First-principles data

Crystal; Space group; System; Functional; Remark; Work function [eV]
Sr6N2OF3 (010); C2/m, monoclinic; 5.6 Å film; DFT-PBEsol; -; 2.38
Ti2Ni3; Cmcm; (001) surface, 6.4 Å film; DFT-HSE06; -; 4.10
CdSn4Te5; I4/m; (100) surface, 4.9 Å film; DFT-PBEsol; -; 4.24
In4La3Mg2 (110); C2/m, monoclinic; 9.0 Å film; DFT (LDA); -; 3.45
NiPdIr2 (11-20); R-3m, rhombohedral; 5.4 Å film; vdW-DF-cx; -; 4.85
Sn3Ni2; -; thin (0001)-oriented layer, about 11 Å thick, with Pd for the outermost Ni; DFT-PBEsol; -; 4.07
AgSnCrSe3; Cmcm; (010) surface, 21.5 Å film; DFT-PBEsol; -; 4.51
Al2Ti2Hf; -; thin (100)-oriented layer, about 7 Å thick (on the ordered crystal's own axes), with Ga for the outermost Al; DFT-HSE06; -; 3.99
orthorhombic RuB2 (110); -; 7.3 Å film; DFT-r2SCAN; -; 5.35
CoZrBC (100); P4/nmm, tetragonal; 10.1 Å film; optB86b-vdW; -; 4.53
Zn6Ag3Au2 (100); C2/m, monoclinic; 12.5 Å film; WC; doubtful; 4.32
SnAg3Mg4 (11-20); R-3m, rhombohedral; 11.8 Å film; DFT-r2SCAN; -; 3.97
InPdSr (001); Pnma, orthorhombic; 8.5 Å film; DFT-HSE06; -; 2.60
Ag2TbSi2 (100); I4/mmm, tetragonal; 4.1 Å film; PBEsol+SOC; -; 4.11
Pt2Ni8Ga; C2/m; (001) surface, 10.9 Å film; DFT-r2SCAN; -; 4.68
Rh3Ru (110); P4/mmm, tetragonal; 5.7 Å film; SCAN+rVV10; -; 5.02
VMgN2 (11-20); R-3m, rhombohedral; 4.3 Å film; DFT-PBEsol; -; 3.77
RuBa2LiO6 (110); Fm-3m, cubic; 8.5 Å film; DFT-PBEsol; doubtful; 4.89
Cu5Ge; C2/m; (100) surface, 15.3 Å film; HSE12s; -; 3.96
Zr3NbN3; Cmcm; (010) surface, 9.0 Å film; DFT-HSE06; -; 2.46
AlAu (001); P4/nmm, tetragonal; 5.3 Å film; DFT-r2SCAN; -; 4.46
InIr2Hf (100); I4/mmm, tetragonal; 6.4 Å film; MS-PBEl; -; 4.24
BaSbAs (11-20); P3m1, trigonal; 14.4 Å film; DFT-HSE06; -; 3.57
SnGa2AuSr (100); Imm2, orthorhombic; 8.7 Å film; DFT (LDA); -; 3.78
SnGeTe3; P-31m; sheet, 3 layers; DFT (LDA); -; 5.04
SrMgAu; Pnma; (001) surface, 4.5 Å film; DFT-r2SCAN; doubtful; 2.41
Zn2AuNi3 (110); P4/mmm, tetragonal; 4.0 Å film; vdW-DF-cx; doubtful; 4.65
Nb5Ir4Pd; P4/mmm; (110) surface, 4.0 Å film; DFT-PBEsol; -; 4.27
FeGeOS (010); P2_12_12_1, orthorhombic; 7.2 Å film; rev-vdW-DF2+U; doubtful; 4.96
Y2GaTe; R-3m; (10-10) surface, 9.3 Å film; DFT-PBEsol; -; 3.23
Zr2Sc6O (100); C2/m, monoclinic; 5.8 Å film; TM; -; 3.43
SnTiZr (100); I4/mmm, tetragonal; 5.9 Å film; DFT-HSE06; doubtful; 4.05